Calculated properties

Calculations on TiWO5 [Pmn21] with PBE yield a V/N of 13.5 Å³ per atom.

Calculations on orthorhombic ZnSiN₂ [No. 33] (-1% biaxial strain in the (010) plane) with PBE yield a static dielectric constant κ of 9.8.

Calculations on SnGe [F-43m] (+0.5% uniaxial strain along [111]) with RPBE yield a computed energy band gap of 0.00 eV.

Calculations on tetragonal Ca1 F4 Mn1 [No. 140] (-2.4% biaxial strain in the (001) plane) with r²SCAN yield a net magnetization of 0.83 μB/atom.

With PBEsol, we obtain for HfZrGe2O8 [I-4] (-1.5% biaxial strain in the (001) plane) an a of 4.787 Å, a cell parameter along the c axis of 10.64 Å, a ρ of 7.396 g/cm3, an average nearest-neighbor distance of 1.825 Å, a shortest bond length from Hf to its first coordination sphere of 2.100 Å and a distance from hafnium to the furthest atom in its first coordination sphere of 2.253 Å.

With PBE, we obtain for cubic Co2 Hg1 Ti1 [No. 225] an average Fermi velocity of 2.747 10⁵ m/s, a Hill shear modulus of 46.48 GPa, a Young's modulus E in the Hill approximation of 127.8 GPa, a C11 of 206.6 GPa, a C12 of 152.3 GPa and a C44 of 66.60 GPa.

With GFN1-xTB (tight binding), we obtain for Mo2S3Se [P21/m] (remark: doubtful: it relaxed to a cell whose proportions differ from the given one's by over 8%) an energy relative to the Pmm2 ordering of 6.098 meV/atom.

With rev-vdW-DF2, we obtain for 1T-TiTe2 [P-3m1] (-2.4% biaxial strain in the (0001) plane, other dimensions held) (remark: without LO-TO splitting) a highest optical phonon frequency at Γ of 282 cm-1.